[PBEsol] Li2TcF6 (P-3m1): volume = 17 A^3/atom
[r2SCAN] SnCd₄O₅ (I4/mmm): heat of formation = -1.2 eV per atom
[BEEF-vdW] CoRh₅ (P-3m1), under biaxial strain of -0.5% in the (0001) plane: DOS within ~0.2 eV of E_F = 1.281 states/eV per atom, spin polarization around the Fermi energy = -7.81 %, largest atomic spin magnetic moment = 1.725 Bohr magnetons
[PBEsol] Fe₂AsTe (P6₃/mmc): C13 = 75.84 GPa, C33 = 122.8 GPa, C44 = 56.81 GPa, largest atomic spin magnetic moment = 1.081 Bohr magnetons, Poisson's ratio ν_H in the Hill approximation = 0.296, polycrystalline longitudinal elastic wave velocity v_l = 4.433 km/s
[r2SCAN0] LuCuTe₂ (R-3m): calculated band gap = 2.1 eV
[r2SCAN+rVV10] MnSbS₂Br (C2/m), under biaxial strain of -3% in the (001) plane, other dimensions fixed: largest atomic spin magnetic moment = 4.453 Bohr magnetons
[r2SCAN] Sr4MgZn3Ge4 (C2/m): volume = 25 A^3/atom
[PBEsol] GaInSb₂ (P3m1): bulk modulus = 46 GPa
[r2SCAN] GaIn₆As₂Sb₅ (R3m): volume = 32 A^3/atom
[LDA] RhV (P4/mmm), strained +2.25% in shear between [110] and [001]: DOS within ~0.2 eV of E_F = 1.062 states/eV per atom, average band velocity magnitude at E_F = 4.536 10⁵ m/s, E_strain = 2.914 meV atom⁻¹, shearing stress = 3.198 GPa
[HSE06] FeSi2C6P6 (P-31m): calculated band gap = 0.8 eV
[mBEEF] SnSb2O6 (C2/c): reflectance at 589 nm = 21.92 %, refractive index at 589 nm = 2.436, k (589 nm) = 0.821, refractive index at 193 nm = 1.964, k (193 nm) = 0.996
[r2SCAN] Ru₃Ir₃Nb₂ (P-3m1): C33 = 563.8 GPa, C44 = 149.1 GPa, Poisson's ratio ν_H in the Hill approximation = 0.285, polycrystalline longitudinal elastic wave velocity v_l = 5.857 km/s, transverse wave speed c_T in a polycrystalline solid = 3.212 km/s, elastic-constant Debye temperature T_D = 435.5 K
[HSE06] Fe₃Ta₂Nb (P4/mmm): volume = 15 A^3/atom
[LDA] A-La₂O₃, under biaxial strain of +1% in the (11-20) plane: E_strain = 1.674 meV atom⁻¹, mean in-plane stress (negative in compression) = 1.650 GPa
[rMS-RPBEl] BiIrTi₆ (Pm-3), pressure: 6 GPa (remark: doubtful: the average over energy may be far from the value at the Fermi level itself, and can even change the other way): DOS within ~0.2 eV of E_F = 1.055 states/eV per atom